Relaxed structures from a DFT study of Ta(NMe2)5 adsorbed on bare wurtzite ZnO(10-10)

They can include metastable forms and reference structures, such as a clean host or a free molecule. Learned potentials proposed many of the starting structures, and made any amorphous part.

A slab (C10H30N5O88TaZn88), relaxed in r2SCAN+rVV10 with the first 88 atoms held:
222
Lattice="14.2002 0 0 -4.99 12.9838 0 0 0 33" pbc="T T F"
O 3.46 1.016 5
O 9.461 2.196 5
O 1.262 3.377 5
O 7.263 4.557 5
O -0.936 5.737 5
O 5.065 6.918 5
O 11.066 8.098 5
O 2.867 9.278 5
O 8.868 10.459 5
O 0.668 11.639 5
O 6.67 12.819 5
Zn 12.986 1.065 5.344
Zn 4.787 2.246 5.344
Zn 10.788 3.426 5.344
Zn 2.588 4.606 5.344
Zn 8.589 5.787 5.344
Zn 0.39 6.967 5.344
Zn 6.391 8.148 5.344
Zn -1.808 9.328 5.344
Zn 4.193 10.508 5.344
Zn -4.006 11.688 5.344
Zn 1.995 12.869 5.344
Zn 10.117 0.603 5.815
Zn 1.917 1.783 5.815
Zn 7.918 2.964 5.815
Zn -0.281 4.144 5.815
Zn 5.72 5.324 5.815
Zn -2.479 6.505 5.815
Zn 3.522 7.685 5.815
Zn 9.523 8.865 5.815
Zn 1.324 10.046 5.815
Zn 7.325 11.226 5.815
Zn -0.875 12.406 5.815
O 0.483 0.443 5.964
O 6.484 1.623 5.964
O 12.485 2.803 5.964
O 4.286 3.984 5.964
O 10.287 5.164 5.964
O 2.088 6.344 5.964
O 8.089 7.525 5.964
O -0.11 8.705 5.964
O 5.891 9.885 5.964
O -2.308 11.066 5.964
O 3.693 12.246 5.964
O 10.58 1.04 7.765
O 2.381 2.22 7.765
O 8.382 3.401 7.765
O 0.182 4.581 7.765
O 6.184 5.761 7.765
O -2.016 6.942 7.765
O 3.985 8.122 7.765
O 9.986 9.303 7.765
O 1.787 10.483 7.765
O 7.788 11.663 7.765
O -0.411 12.844 7.765
Zn 0.013 0.011 7.878
Zn 6.014 1.191 7.878
Zn 12.015 2.372 7.878
Zn 3.816 3.552 7.878
Zn 9.817 4.732 7.878
Zn 1.617 5.912 7.878
Zn 7.619 7.093 7.878
Zn -0.581 8.273 7.878
Zn 5.42 9.454 7.878
Zn -2.779 10.634 7.878
Zn 3.222 11.814 7.878
Zn 3.03 0.621 8.675
Zn 9.03 1.801 8.675
Zn 0.831 2.982 8.675
Zn 6.832 4.162 8.675
Zn -1.367 5.343 8.675
Zn 4.634 6.523 8.675
Zn 10.635 7.703 8.675
Zn 2.436 8.883 8.675
Zn 8.437 10.064 8.675
Zn 0.238 11.244 8.675
Zn 6.239 12.425 8.675
O 7.588 0.453 8.758
O -0.611 1.634 8.758
O 5.39 2.814 8.758
O 11.391 3.994 8.758
O 3.191 5.175 8.758
O 9.192 6.355 8.758
O 0.993 7.535 8.758
O 6.994 8.716 8.758
O -1.205 9.896 8.758
O 4.796 11.076 8.758
O -3.403 12.257 8.758
O -3.11 8.123 10.535
O 0.704 11.689 10.538
Zn 7.135 0.045 10.639
O 3.51 1.014 10.581
Zn 13.129 1.21 10.635
O 9.487 2.229 10.562
Zn 4.94 2.385 10.646
O 1.29 3.407 10.557
Zn 10.934 3.584 10.649
O 7.292 4.572 10.56
Zn 2.744 4.744 10.636
O -0.944 5.789 10.573
Zn 8.74 5.921 10.639
O 5.099 6.938 10.554
Zn 0.508 7.125 10.646
Zn 6.545 8.287 10.642
O 2.867 9.32 10.565
Zn -1.68 9.456 10.617
O 8.914 10.466 10.564
Zn 4.325 10.653 10.636
Zn -3.838 11.805 10.65
O 6.697 12.847 10.557
Zn 10.122 0.611 11.439
Zn 1.92 1.775 11.41
Zn -0.298 4.156 11.413
Zn 5.736 5.33 11.45
Zn 3.518 7.688 11.402
Zn 1.281 10.075 11.447
Zn 7.329 11.212 11.411
O 0.488 0.442 11.52
Zn 7.928 2.97 11.464
O 2.084 6.357 11.511
Zn 11.678 6.544 11.508
O 8.079 7.511 11.548
Zn 9.534 8.821 11.47
O 5.882 9.895 11.53
O 3.693 12.262 11.549
Zn -0.83 12.381 11.5
O 6.484 1.629 11.585
O 12.484 2.805 11.553
O 4.294 3.992 11.558
O 10.279 5.169 11.566
O -0.145 8.731 11.58
O -2.272 11.05 11.576
O 2.376 2.208 13.337
O 0.191 4.59 13.323
O 4.019 8.106 13.312
O 10.034 9.269 13.318
O 1.706 10.51 13.326
O 7.75 11.655 13.333
Zn 14.176 0.008 13.444
O 10.569 1.036 13.363
O 8.408 3.426 13.377
O 6.232 5.759 13.364
Zn 1.639 5.921 13.442
O -2.055 7.025 13.375
O -0.403 12.725 13.435
Zn 5.983 1.152 13.513
Zn 12.005 2.387 13.507
Zn 3.812 3.551 13.5
Zn 9.836 4.823 13.539
Zn 7.712 7.098 13.517
Zn -0.588 8.311 13.493
Zn 5.45 9.453 13.475
Zn -2.735 10.581 13.465
Zn 3.184 11.812 13.461
Zn 2.86 0.45 13.887
Zn 0.662 2.842 13.92
Zn -1.513 5.264 13.914
Zn 4.52 6.373 13.94
Zn 2.342 8.795 13.866
Zn 8.343 9.925 13.913
Zn 6.045 12.257 13.942
Zn 8.862 1.666 13.963
Zn 6.68 3.997 13.96
O 1.003 7.549 14.205
O -3.465 12.18 14.195
O 7.552 0.417 14.341
O 13.56 1.597 14.306
O 5.352 2.767 14.322
O 11.392 4.001 14.304
O 3.171 5.164 14.305
O 6.993 8.702 14.282
O 4.718 11.024 14.3
O 9.26 6.422 14.373
Zn 10.623 7.752 14.48
Zn 0.255 11.187 14.465
O -1.287 9.831 14.652
H -0.182 6.152 15.647
H -1.893 6.688 15.745
H 9.988 10.527 15.709
H -1.128 12.77 15.846
H 1.603 8.921 15.922
H 2.693 10.373 15.863
H 8.828 9.147 15.969
H 2.17 0.264 16.204
C -0.972 6.545 16.309
C 9.743 9.654 16.321
N -3.331 8.691 16.37
C 1.851 9.884 16.378
N 0.66 10.755 16.413
C -1.901 12.811 16.619
H 1.924 12.426 16.721
Ta -1.333 9.667 16.77
N -0.528 7.785 16.907
H 9.492 7.222 17.046
H -1.171 5.781 17.075
H 1.446 7.102 17.112
N -2.175 11.501 17.176
C 1.093 11.914 17.221
H 9.494 10.014 17.322
H 3.452 0.519 17.394
C 10.432 7.684 17.368
H 2.205 9.672 17.394
H 0.297 12.633 17.367
H 11.165 6.894 17.49
C 0.613 7.434 17.745
H -4.093 12.105 17.796
H 1.439 11.582 18.207
C -3.159 11.725 18.23
H 10.267 8.154 18.345
H 0.942 8.279 18.344
H 0.369 6.602 18.418
N -1.199 9.571 18.808
H -3.373 10.809 18.776
H -2.809 12.482 18.943
H -1.619 7.516 19.069
H -0.726 11.601 19.152
C -1.387 8.4 19.653
C -0.845 10.67 19.696
H 0.104 10.445 20.203
H -0.5 8.195 20.268
H -2.218 8.578 20.349
H -1.597 10.811 20.484

A slab (C10H30N5O88TaZn88), relaxed in r2SCAN+rVV10 with the first 88 atoms held:
222
Lattice="14.2002 0 0 -4.99 12.9838 0 0 0 33" pbc="T T F"
O 3.46 1.016 5
O 9.461 2.196 5
O 1.262 3.377 5
O 7.263 4.557 5
O -0.936 5.737 5
O 5.065 6.918 5
O 11.066 8.098 5
O 2.867 9.278 5
O 8.868 10.459 5
O 0.668 11.639 5
O 6.67 12.819 5
Zn 12.986 1.065 5.344
Zn 4.787 2.246 5.344
Zn 10.788 3.426 5.344
Zn 2.588 4.606 5.344
Zn 8.589 5.787 5.344
Zn 0.39 6.967 5.344
Zn 6.391 8.148 5.344
Zn -1.808 9.328 5.344
Zn 4.193 10.508 5.344
Zn -4.006 11.688 5.344
Zn 1.995 12.869 5.344
Zn 10.117 0.603 5.815
Zn 1.917 1.783 5.815
Zn 7.918 2.964 5.815
Zn -0.281 4.144 5.815
Zn 5.72 5.324 5.815
Zn -2.479 6.505 5.815
Zn 3.522 7.685 5.815
Zn 9.523 8.865 5.815
Zn 1.324 10.046 5.815
Zn 7.325 11.226 5.815
Zn -0.875 12.406 5.815
O 0.483 0.443 5.964
O 6.484 1.623 5.964
O 12.485 2.803 5.964
O 4.286 3.984 5.964
O 10.287 5.164 5.964
O 2.088 6.344 5.964
O 8.089 7.525 5.964
O -0.11 8.705 5.964
O 5.891 9.885 5.964
O -2.308 11.066 5.964
O 3.693 12.246 5.964
O 10.58 1.04 7.765
O 2.381 2.22 7.765
O 8.382 3.401 7.765
O 0.182 4.581 7.765
O 6.184 5.761 7.765
O -2.016 6.942 7.765
O 3.985 8.122 7.765
O 9.986 9.303 7.765
O 1.787 10.483 7.765
O 7.788 11.663 7.765
O -0.411 12.844 7.765
Zn 0.013 0.011 7.878
Zn 6.014 1.191 7.878
Zn 12.015 2.372 7.878
Zn 3.816 3.552 7.878
Zn 9.817 4.732 7.878
Zn 1.617 5.912 7.878
Zn 7.619 7.093 7.878
Zn -0.581 8.273 7.878
Zn 5.42 9.454 7.878
Zn -2.779 10.634 7.878
Zn 3.222 11.814 7.878
Zn 3.03 0.621 8.675
Zn 9.03 1.801 8.675
Zn 0.831 2.982 8.675
Zn 6.832 4.162 8.675
Zn -1.367 5.343 8.675
Zn 4.634 6.523 8.675
Zn 10.635 7.703 8.675
Zn 2.436 8.883 8.675
Zn 8.437 10.064 8.675
Zn 0.238 11.244 8.675
Zn 6.239 12.425 8.675
O 7.588 0.453 8.758
O -0.611 1.634 8.758
O 5.39 2.814 8.758
O 11.391 3.994 8.758
O 3.191 5.175 8.758
O 9.192 6.355 8.758
O 0.993 7.535 8.758
O 6.994 8.716 8.758
O -1.205 9.896 8.758
O 4.796 11.076 8.758
O -3.403 12.257 8.758
Zn 7.117 0.017 10.635
O 3.51 1 10.576
Zn 13.135 1.214 10.642
O 9.484 2.24 10.556
Zn 4.929 2.368 10.641
O 1.309 3.386 10.559
Zn 10.936 3.578 10.643
O 7.278 4.601 10.558
Zn 2.751 4.739 10.639
O -0.901 5.756 10.555
Zn 8.731 5.939 10.643
O 5.05 6.963 10.58
Zn 0.552 7.101 10.629
O -3.116 8.129 10.557
Zn 6.518 8.281 10.635
O 2.865 9.32 10.569
Zn -1.668 9.482 10.632
O 8.89 10.493 10.553
Zn 4.318 10.642 10.632
O 0.702 11.651 10.563
Zn -3.861 11.84 10.638
O 6.698 12.854 10.555
Zn 10.105 0.607 11.413
Zn 1.938 1.759 11.434
Zn 7.902 2.973 11.425
Zn -0.261 4.139 11.428
Zn 5.698 5.337 11.432
Zn -2.476 6.506 11.419
Zn 9.509 8.869 11.431
Zn 7.313 11.223 11.422
O 12.491 2.82 11.55
O 2.093 6.332 11.541
Zn 3.474 7.727 11.501
O -0.108 8.707 11.489
O 5.879 9.889 11.545
Zn 1.315 10.059 11.54
O -2.321 11.074 11.539
O 3.692 12.254 11.541
Zn -0.837 12.362 11.518
O 0.478 0.453 11.557
O 6.487 1.623 11.559
O 4.294 3.972 11.563
O 10.283 5.179 11.551
O 8.071 7.535 11.561
O 10.598 1.063 13.319
O 8.376 3.438 13.337
O 0.205 4.564 13.346
O -1.999 6.941 13.325
O 9.964 9.316 13.342
O 7.785 11.658 13.337
O 2.397 2.186 13.357
O 6.166 5.763 13.357
O 3.898 8.153 13.42
Zn -0.536 8.304 13.391
O 1.734 10.485 13.423
O -0.384 12.755 13.426
Zn 0.017 0.008 13.499
Zn 6.009 1.141 13.49
Zn 12.035 2.395 13.495
Zn 3.822 3.536 13.509
Zn 9.824 4.765 13.501
Zn 1.641 5.929 13.474
Zn 7.611 7.098 13.51
Zn 5.383 9.439 13.464
Zn -2.757 10.643 13.472
Zn 3.184 11.794 13.459
Zn 8.899 1.697 13.906
Zn 0.697 2.819 13.947
Zn 6.653 4.008 13.94
Zn -1.496 5.205 13.928
Zn 4.456 6.405 13.937
Zn 10.511 7.584 13.926
Zn 8.255 9.907 13.944
Zn 6.083 12.301 13.906
Zn 2.911 0.439 13.961
O 7.613 0.445 14.286
O 13.561 1.605 14.329
O 5.367 2.749 14.33
O 11.37 3.989 14.319
O 3.167 5.134 14.328
O 9.177 6.366 14.325
O 0.956 7.5 14.273
O 6.922 8.69 14.334
Zn 2.275 8.866 14.35
O -1.257 9.822 14.263
O 4.77 11.068 14.277
O -3.439 12.221 14.326
Zn 0.157 11.097 14.453
H -1.729 8.208 15.948
H 5.44 0.505 16.026
H -0.05 7.7 16.014
H 3.984 7.654 16.054
H 4.437 10.003 16.182
H 2.386 6.994 16.448
H -1.513 12.546 16.352
H 1.974 12.732 16.407
N 2.527 9.114 16.49
H -1.752 10.804 16.494
N 0.289 11.417 16.485
C -0.948 7.852 16.632
H 3.189 11.128 16.602
C 3.107 7.77 16.706
C 0.919 12.737 16.673
C 3.558 10.123 16.82
C -1.135 11.632 16.833
H -1.245 6.887 17.065
H 5.776 0.097 17.705
H 3.447 7.638 17.736
N -0.74 8.836 17.681
Ta 0.988 9.69 17.798
H 3.875 10.048 17.872
H -1.263 11.785 17.917
H -2.786 9.101 18.004
H 2.886 12.209 18.425
H 0.265 6.765 18.597
C -1.867 8.944 18.58
H 1.875 6.218 19.066
H -1.986 8.024 19.167
N 1.574 8.312 19.183
N 1.3 11.051 19.213
C 1.084 6.948 19.288
H -1.757 9.786 19.262
C 2.351 12.043 19.355
H 6.929 0.022 19.677
H 3.475 7.804 19.966
H 3.034 9.509 20.119
H 3.076 11.727 20.121
C 2.64 8.495 20.151
H 0.734 6.739 20.309
H -0.086 10.053 20.455
C 0.575 10.919 20.467
H -0.026 11.815 20.666
H 2.284 8.288 21.17
H 1.27 10.787 21.307
